the gas-phase reaction [BMe2(NEtMe)]2 → 2 BMe2(NEtMe) was studied in ωB97M-V//PBE0-D3(BJ) (remark: not checked against measurements), where its dissociation enthalpy ΔH at 298 K equals 40.0 kJ/mol, its ΔG$_r$ at 298 K and 1 bar equals -43 kJ/mol, its ΔG$_r$ at 500 K and 1 bar equals -96 kJ/mol and its ΔG$_r$ at 700 K and 1 bar equals -146 kJ/mol.
Within ωB97M(2)//PBE0-D3(BJ), the gas-phase reaction [CuBr]2 → 2 CuBr (remark: not checked against measurements) is found to have a dissociation enthalpy ΔH at 298 K of 234.2 kJ/mol.
the gas-phase reaction [InBr]2 → 2 InBr was studied in r²SCAN-D4//PBE0-D3(BJ), where its dissociation enthalpy ΔH at 298 K equals 86.7 kJ/mol.
Within PBE0-D3(BJ), the gas-phase reaction [ZnCl(OEt)]2 → 2 ZnCl(OEt) (remark: not checked against measurements) is found to have a dissociation enthalpy ΔH at 298 K of 182.4 kJ/mol and an entropy of reaction, ΔS$_{rxn}$ (T = 298 K, P = 1 bar) of 190 J/(mol K).
Within r²SCAN-D4//PBE0-D3(BJ), the gas-phase reaction [LaMe3]2 → 2 LaMe3 (remark: not checked against measurements) is found to have a dissociation enthalpy ΔH at 298 K of 223.0 kJ/mol.
Within PBE0-D3(BJ), the gas-phase reaction [Ga(SiH3)3]2 → 2 Ga(SiH3)3 (remark: not checked against measurements) is found to have a dissociation enthalpy ΔH at 298 K of 110.2 kJ/mol and an entropy of reaction, ΔS$_{rxn}$ (T = 298 K, P = 1 bar) of 233 J/(mol K).
Within ωB97M-V//PBE0-D3(BJ), the gas-phase reaction [FeCl3]2 → 2 FeCl3 (remark: spin-contaminated; a ground state's spin is unsure) is found to have a dissociation enthalpy ΔH at 298 K of 152.0 kJ/mol, a ΔG$_r$ at 298 K and 1 bar of 92 kJ/mol, a ΔG$_r$ at 500 K and 1 bar of 50 kJ/mol and a ΔG$_r$ at 700 K and 1 bar of 8 kJ/mol.
Within PBE0-D3(BJ), the gas-phase reaction [AlMe2(OH)]2 → 2 AlMe2(OH) (remark: not checked against measurements) is found to have a dissociation enthalpy ΔH at 298 K of 229.9 kJ/mol and an entropy of reaction, ΔS$_{rxn}$ (T = 298 K, P = 1 bar) of 212 J/(mol K).